Calculated properties

| crystal | system | functional | remark | result |
|---|---|---|---|---|
| gaseous CH3I | - | PBE0-D3(BJ) | - | R(C-H) 1.08 Å; R(C-I) 2.13 Å |
| gas-phase reaction e + SbHBr₂ → SbBr₂ + H⁺ + 2e | - | B2GP-PLYP-D3(BJ)//ωB97X-D3(BJ) | not checked against measurements | thermodynamic threshold energy at 0 K 16.05 eV |
| gaseous Te(SiH3)⁺ | triplet, cation of: (silyl)tellurium | ωB97M-V//ωB97X-D3(BJ) | the singlet is spin-contaminated, so the true gap is probably about twice this | singlet–triplet electronic energy gap (E_S − E_T) 0.32 eV |
| pseudomorphic Mo overlayer on W(100) | - | RPBE | the same calculation in r2SCAN+rVV10 missed its lab check on wetting | differential formation energy per atom of monolayer 1, unstrained bulk metal reference (wetting if negative) -0.49 eV; energy cost per atom of growing monolayer 2 from strain-free bulk metal -0.01 eV; energy cost per atom of growing monolayer 3 from strain-free bulk metal -0.02 eV; areal energy cost of depositing the first monolayer from the bulk metal (negative if favorable) -0.77 J m-2; monolayer binding energy per adatom, relative to atoms in vacuum, for the first ML (> 0 if bound) 6.15 eV; subsurface burial energy of the first monolayer, per atom (negative if burial is favored) 0.45 eV |
| the reaction MoCl4* → MoCl3* + Cl* on Mo(110) | - | optB88-vdW//rev-vdW-DF2 | the same calculation in rev-vdW-DF2 missed its lab check; the barrier may be too low, as DFT didn't follow the whole path; it probably has a faster way to split; the top lies below the separated reactants or products | intrinsic activation energy of the surface step, from the adsorbed reactant 0.17 eV; apparent activation barrier, referenced to the gas-phase reactant -5.47 eV |
| H-terminated Si(001)-(2×1) except at the reaction site | reaction Cl* + H* → HCl(g) (recombinative desorption) at the two atoms of one dimer (Ge-Cl and Ge-H), lateral cell area of 2.36 nm² | rev-vdW-DF2//r2SCAN+rVV10 | not checked against measurements | reaction energy to the separated products 1.89 eV; ΔE_rxn (adsorbed products, before desorption) 1.60 eV; desorption energy E_des (gaseous product) 0.29 eV |
| one Cs atom on free-standing monolayer h-BN with a six-atom hole (one ring) whose 6 rim atoms each carry one H | where it lands, in a periodic sheet of 72 atoms | r2SCAN+rVV10 | - | ε_HOMO relative to E_vac on the atom's side -2.28 eV; LUMO energy referenced to vacuum at the atom-bearing face -1.63 eV |
| amorphous indium-zinc oxide (1:1 In:Zn) | O atom (bonded to 2 In and 1 Zn at 1.93 to 2.11 Å), quenched structure 3, no defects | LAK on r2SCAN geometries | such values missed their lab check; a learned potential made the glass | ¹⁷O C_Q 4.04 MHz |
| the gas-phase reaction CdCl → Cd + Cl | - | a collision-limit estimate on ωB97M-V//PBE0-D3(BJ) | not checked against measurements; unsure, as CCSD(T) disagrees | log10 k_∞ (s⁻¹), upper bound, 200 °C -7.9; log10 k_∞ (s⁻¹), upper bound, 300 °C -4.1; log10 k_∞ (s⁻¹), upper bound, 400 °C -1.4 |
| amorphous Si₃N₄ with 4.3 NH₂ and 4.3 NH per 100 Å² of surface | reaction [C2H3O2]* + Hf(OtBu)4 → OtBu* + [C2H3O2]Hf(OtBu)3 (Hf(OtBu)4 = tetrakis(tert-butoxo)hafnium) at a full inhibitor layer of acetic acid (bound by AcOH + NH2* → C2H3O2* + NH3; 4.3 per nm²), supercell area 1.16 nm², p_gas = 10 Pa | transition-state theory on ωB97M-V//r2SCAN+rVV10 | not checked against measurements; a higher saddle may lie on the way; crowded by its periodic images; from a constrained structure, not a true saddle; its edge-sharing tetrahedra may be unusually reactive; one patch of a glass that a learned potential made; the slab has a lower form; with estimated vibrations | log₁₀ of the net reaction rate per surface site (s⁻¹) at 150 °C, side reactions ignored -25.2; log₁₀ of the net reaction rate per surface site (s⁻¹) at 250 °C, side reactions ignored -21.8; log₁₀ of the net reaction rate per surface site (s⁻¹) at 350 °C, side reactions ignored -19.4 |
| amorphous In-Ga-Zn-O (In:Ga:Zn = 2:3:1) | O atom (bonded to 3 In; 3.58 Å from the defect) at interstitial H (charge -1; as a hydroxyl; nearest metals Ga at 2.4 Å, In at 2.6 Å, Ga at 2.6 Å, In at 3.0 Å and Zn at 3.1 Å) | r2SCAN | such values missed their lab check; a learned potential made the glass; metals trap two of the electrons, and in HSE06 such forms are almost never as stable as charge +1 | ¹⁷O C_Q 3.47 MHz; η (EFG) 0.83 |
| SiCl4 adsorbed on hydroxylated MgO(111), with 13.1 bridging OH per nm² | coverage 1.09 per nm², intact | r2SCAN+rVV10 | a bond of the surface opens | Bader charge on the adsorbate (net, positive for electron loss) 0.00 e; VL shift upon adsorption 3.04 eV |